At the r2SCAN level, interstitial F at the coincidence heterointerface joining Si-terminated NiSi2(111) to N-terminated TiN(111) (one impurity atom per 0.88 nm², near-coincidence match of 7:12 surface cells, in-plane rotation 10.9°, misfit accommodated by straining TiN -2.8% and -2.8%) (remark: not checked against measurements; an idealized interface, with no sites tried inside the TiN; the fracture surfaces are metastable; the conductor would break within itself first) shows a free-surface segregation energy from an interstitial site in bulk NiSi2 (negative if bound) (solute on the TiN fracture surface) of -3.81 eV.